First-principles data

Calculations on the (010) surface of ScInAlN3 in C2/c (4.7 Å film) with HSE yield a computed band gap of 0.00 eV.
Calculations on In8Sn3 in C2/m with HISS yield a computed band gap of 0.00 eV.